| compound | case | functional | remark | initial-state O 1s core-level binding energy shift relative to the O average in the defect-free film [eV] |
|---|---|---|---|---|
| a-InGaZnO4 (cooling rate 3 K/ps) | O atom (neighbours Ga at 1.84 Å (which has 4 O), Ga at 1.97 Å (5 O), In at 2.15 Å (6 O)), defect-free, quenched sample 8 | r2SCAN | not checked against measurements; a learned potential made the glass | -0.57 |